Computed values

Task: estimate the r²SCAN+rVV10 result for w-ZnO with 4.17% Al and 2.08% compensating vacancies on the cation sublattice (fully relaxed Zn₄₅Al₂O₄₈ supercell, one special quasi-random structure) (remark: this method missed its lab check).
Answer: ε_∞ perpendicular to c 4.22 and high-frequency dielectric constant parallel to the c axis 4.28

Q: What does DFT-HSE06 give for wurtzite GaN with Ca on 18.8% of the cation sites and compensating vacancies on 6.25% of the N sites (stress-free, one quasi-random Ga39Ca9N45 cell) (remark: the same calculation in r2SCAN+rVV10 missed its lab check)?
A: The ε_∞ perpendicular to c is 5.38 and the high-frequency dielectric constant parallel to the c axis is 5.43.